| Crystal | Space group | measured | Method | Result |
|---|---|---|---|---|
| orthorhombic Ca4Pd3Ag | No. 25 | - | r2SCAN | states at the Fermi level 0.34 per eV per atom |
| Cu2ZrTeSe2 | C2/m | - | r2SCAN | gap slope with pressure -61.5 meV/GPa; calculated gap slope with log volume 2.37 eV; calculated least direct gap slope with log volume 1.55 eV; hydrostatic bulk modulus 38.5 GPa |
| RbBePO4 | Pna21 | - | r2SCAN | mean Bader charge (Rb) 0.89 e; mean Bader charge (Be) 1.78 e; mean Bader charge (P) 3.91 e; mean Bader charge (O) -1.64 e |
| hexagonal ScAl2 | No. 194 | ScAl2 (Fd-3m): density 3.017 g/cm³ (X-ray density) | r2SCAN | shear modulus 73.6 GPa; Young's modulus 175 GPa; Poisson ratio 0.19; density 3.05 g/cm³; hydrostatic bulk modulus 94.8 GPa; universal anisotropy index 0.05 |